Calculated properties

Q: What does r²SCAN ΔSCF give for a Cu–Ge defect pair (Cuᵢ–Ge_Si) in Si (charge +1, atom: Cu with 9 Si at 2.41 to 2.76 Å and 1 Ge at 2.78 Å, part of the defect) (remark: such values missed their lab check, which had only other elements; one k-point can split like atoms by about 0.3 eV)?
A: The core-level Cu 2p binding-energy shift (relative to interstitial Cu at charge +1) is -0.04 eV, the initial-state part of the Cu 2p shift (relative to interstitial Cu at charge +1) is -0.06 eV and the final-state (screening) part of the Cu 2p shift (relative to interstitial Cu at charge +1) is 0.02 eV.

Task: estimate the HSE06 ΔSCF on r²SCAN geometries result for an interstitial H atom in cuprite Cu₂O (charge +1, atom: Cu with 2 O at 1.88 to 1.93 Å and 5 Cu at 2.40 to 2.50 Å, part of the defect) (remark: such values missed their lab check, which had only other elements).
Answer: core-level Cu 2p binding-energy shift (relative to the perfect crystal) 1.05 eV

Q: What does PBEsol ΔSCF on r²SCAN geometries give for N on O's site next to interstitial Cu in α-quartz SiO2 in P3221 (charge 0, atom: Cu with 1 N at 1.84 Å and 1 O at 1.91 Å, part of the defect) (remark: such values missed their lab check, which had only other elements)?
A: The core-level Cu 2p binding-energy shift (relative to interstitial Cu at charge +1) is -1.19 eV.